{"compound": "CaMgSe2", "space_group": "R-3m", "method": "r2SCAN+rVV10", "formation energy from the elements [eV/atom]": -1.9}